First-principles data

## lattice diffusion of Pt in fcc Cu
GGA-PBEsol results
remark: the same calculation in r2SCAN missed its lab check
vacancy-mediated migration barrier of substitutional Pt on Cu sites, as an Pt–vacancy pair: 1.21 eV